Compound; Case; Method; Result
gas-phase ligand exchange Cu(acac)2 + SiH(CH3)3 → CuH(acac) + Si(CH3)3(OC(CH3)(CHC(CH3)(O))); acac: acetylacetonate; ωB97X-D3(BJ); "length of the first reactant's copper–oxygen bond undergoing reaction 1.92 Å; Cu–O Mayer bond order in the first reactant (reacting bond) 1.16; q_Hirshfeld(Cu) in the first reactant 0.65 e; r(Si-H) for the reacting bond of reactant 2 1.49 Å; MBO(Si–H) for the reacting bond in the second reactant 0.94; net atomic charge of Si in the second reactant from Hirshfeld analysis 0.36 e"
entrance-channel complex of the gas-phase protolysis reaction Cu(acac)2 + CH₃CH(CH₃)OH = Cu(CH₃CH(CH₃)O)(acac) + Hacac; "doublet; Hacac: acetylacetone (enol), acac: acetylacetonate"; ωB97X-D3(BJ); "copper–oxygen distance for the bond that the reaction cleaves 1.95 Å; MBO of the Cu–O bond that breaks in the reaction 1.07; hydrogen–oxygen distance for the bond that the reaction cleaves 0.97 Å; MBO of the H–O bond that breaks in the reaction 0.96; Cu-O internuclear distance for the bond formed in going from reactants to products 2.40 Å; copper-oxygen bond order from Mayer analysis for the bond that the reaction forms 0.11"
the transition state of the gas-phase ligand exchange Cu(acac)2 + SiCl4 → Cu(acac)Cl + SiCl3OC(CH3)(CHC(CH3)(O)); "doublet path, step 1 of 2; acac: acetylacetonate"; ωB97X-D3(BJ); "copper–oxygen distance for the bond that the reaction cleaves 2.09 Å; MBO of the Cu–O bond that breaks in the reaction 0.55; silicon–chlorine distance for the bond that the reaction cleaves 2.16 Å; MBO of the Si–Cl bond that breaks in the reaction 0.90; Cu-Cl internuclear distance for the bond formed in going from reactants to products 2.34 Å; copper-chlorine bond order from Mayer analysis for the bond that the reaction forms 0.52"